DFT results

| Formula | Case | Method | Remark | E$_{seg}$ relative to a substitutional site in bulk Cu (negative if bound) [eV] |
|---|---|---|---|---|
| tantalum at the Σ13 (431)[$\bar{1}$11] symmetric tilt boundary of face-centered cubic Cu | Cu substitutional site, 3.1 Å off the boundary plane, 1 solute/0.98 nm² | r2SCAN | this method missed its lab check | -0.38 |